{"formula": "Ta2GaSb3", "sg": "P-4m2", "xc": "r²SCAN", "mean interband ε2 from 800 to 2500 nm": 16}
{"formula": "In₂Se", "sg": "No. 141", "xc": "r2SCAN+rVV10", "mean interband ε2 from 800 to 2500 nm": 21}
{"formula": "Pr₂Co₆Al₁₉", "sg": "No. 12", "xc": "r²SCAN", "mean interband ε2 from 800 to 2500 nm": 33}
{"formula": "Zr₅Rh₆Zn", "sg": "No. 71", "xc": "r²SCAN", "mean interband ε2 from 800 to 2500 nm": 33}
{"formula": "ScInGe", "sg": "No. 63", "xc": "r²SCAN", "mean interband ε2 from 800 to 2500 nm": 37}
{"formula": "Fe5CoPt2", "sg": "I4/mmm", "xc": "r²SCAN", "mean interband ε2 from 800 to 2500 nm": 34}
{"formula": "Pd₇AlGe₂", "sg": "No. 139", "xc": "r²SCAN", "mean interband ε2 from 800 to 2500 nm": 41}
{"formula": "CaZnBi₂", "sg": "No. 129", "xc": "r2SCAN+rVV10", "mean interband ε2 from 800 to 2500 nm": 11}